Compound	Case	Functional	Remark	Log10 of the zero-point-corrected reverse rate per second (at 125 °C)	Log10 of the zero-point-corrected reverse rate per second (at 400 °C)
regular Si-O bond near the interface of SiO2 on the polar faces of 4H-SiC	0.1 Å into the amorphous SiO2 from interface 1, the Si face, (0001), of 4H-SiC against SiO2, total charge 0, reaction: Si-O + H2 → Si-H + H-O	RPBE + transition-state theory with a kT/h prefactor	one path at one site in one model; not checked against measurements	5.1	8.6
Si dangling bond with two N and one O back bonds near the Si(001)/Si2N2O interface	3.4 Å into the amorphous Si2N2O from interface 2, total charge 0, reaction: Si-F + H2O → Si-OH + HF	HISS + transition-state theory with a kT/h prefactor	one path at one site in one model; the end differs between HSE06 and r2SCAN; not checked against measurements	-4.2	3.0
oxygen vacancy near the Si4O5N2/Si(001) interface	0.3 Å into the amorphous Si4O5N2 from interface 1, total charge +1, reaction: Si-H-Si → Si-Si + H on a nearby anion	r2SCAN + transition-state theory with a kT/h prefactor	one path at one site in one model; an end point may not be fully relaxed; more than one step, with one saddle converged; the products have a lower arrangement; not checked against measurements	10.2	11.5
vacant O site near the boundary between non-crystalline HfO2 and non-crystalline InGa3Zn2O8	0.2 Å into the amorphous HfO2 from interface 1, total charge 0, reaction: the O vacancy + H2 → 2 H on its cations	r2SCAN + transition-state theory with a kT/h prefactor	one path at one site in one model; the products have a lower arrangement; not checked against measurements	2.9	7.2
In dangling bond (back-bonded to two P and one O) near the HfO2/In-terminated InP(001) interface	0.9 Å into the InP from interface 2, the lower cation-terminated (001) face of InP against HfO2, total charge +1, reaction: In-H + H on an anion → bare In + H2	r2SCAN + transition-state theory with a kT/h prefactor	one path at one site in one model; not checked against measurements	3.1	7.3
near-interface dangling-bond defect on a Si atom bonded to three O atoms, in SiO2 on (001) silicon (model 4)	3.3 Å into the amorphous SiO2 from interface 1, total charge 0, reaction: Si• + H2 → Si-H + H	r2SCAN+rVV10 + transition-state theory with a kT/h prefactor	one path at one site in one model; the products have a lower arrangement; the same calculation in HSE06 missed its lab check	10.9	12.0
silicon dangling bond with two Si neighbors and one O neighbor, near the interface of a HfO2/SiO2 bilayer on Si(001)	0.6 Å into the Si from interface 1, the upper (001) face of Si against SiO2, total charge 0, reaction: Si• + HF → Si-F + H	LC-ωPBE + transition-state theory with a kT/h prefactor	one path at one site in one model; the released atom ends up bonded, not free; not checked against measurements	-10.7	-0.8
an O vacancy near the interface of amorphous HfO2 on amorphous Al2O3	0.9 Å into the amorphous Al2O3 from interface 1, total charge 0, reaction: the O vacancy + H2 → 2 H on its cations	HSE06 + transition-state theory with a kT/h prefactor	one path at one site in one model; the products have a lower arrangement; not checked against measurements	-2.3	4.1
a Ge dangling bond (backed by two Si and one Ge) near the interface of SiO2 on relaxed Si0.5Ge0.5(001)	0.9 Å into the Si0.5Ge0.5 from interface 1, total charge 0, reaction: Ge• + HF → Ge-F + H	r2SCAN + transition-state theory with a kT/h prefactor	one path at one site in one model; the released atom ends up bonded, not free; the products have a lower arrangement; not checked against measurements	2.2	6.8
O vacancy near the amorphous-Al2O3/bixbyite-In2O3(001) interface	0.0 Å into the amorphous Al2O3 from interface 2, total charge +1, reaction: H in the O vacancy → the vacancy + H on a nearby anion	r2SCAN + transition-state theory with a kT/h prefactor	one path at one site in one model; the products have a lower arrangement; not checked against measurements	3.2	7.4
a Si dangling bond (backed by two Si and one O) near the interface of HfO2 on Si(001)	0.4 Å into the Si from interface 1, the upper (001) face of Si against HfO2, total charge 0, reaction: Si• + H2O → Si-OH + H	LC-ωPBE + transition-state theory with a kT/h prefactor	one path at one site in one model; the released atom ends up bonded, not free; an end point may not be fully relaxed; more than one step, with one saddle converged; not checked against measurements	3.7	7.7
threefold-coordinated Ge atom bonded to two Ge and one O, close to the GeO2/Ge(001) interface	0.9 Å into the Ge from interface 1, total charge 0, reaction: Ge-H + H′2 → Ge-H′ + HH′	r2SCAN + transition-state theory with a kT/h prefactor	one path at one site in one model; an end point may not be fully relaxed; more than one step, with one saddle converged; the path dips below its end; not checked against measurements	-20.4	-6.5
vacant O site near the boundary between non-crystalline Al2O3 and non-crystalline In3GaZn2O8	1.4 Å into the amorphous Al2O3 from interface 2, total charge 0, reaction: the O vacancy + H2 → 2 H on its cations	HSE06 + transition-state theory with a kT/h prefactor	one path at one site in one model; not checked against measurements	-14.7	-3.2
host-network oxygen near the interface of a-InGaZnO4 covered by a-Al2O3	2.5 Å into the amorphous InGaZnO4 from interface 2, total charge +1, reaction: O-H → H on another O, sought towards the channel's middle	r2SCAN + transition-state theory with a kT/h prefactor	one path at one site in one model; not checked against measurements	7.5	10.0
an N vacancy near the interface of Al2O3 on Al0.25Ga0.75N(0001)	6.1 Å into the Al0.25Ga0.75N from interface 2, the N face, (000-1), of Al0.25Ga0.75N against Al2O3, total charge +2, reaction: H in the N vacancy → the vacancy + H on a nearby anion	r2SCAN + transition-state theory with a kT/h prefactor	one path at one site in one model; the products have a lower arrangement; not checked against measurements	5.7	8.9
vacant O site near the boundary between non-crystalline Al2O3 and non-crystalline InGa3Zn2O8	1.3 Å into the amorphous Al2O3 from interface 2, total charge 0, reaction: the O vacancy + H2 → 2 H on its cations	r2SCAN+rVV10 + transition-state theory with a kT/h prefactor	one path at one site in one model; not checked against measurements	-5.7	2.1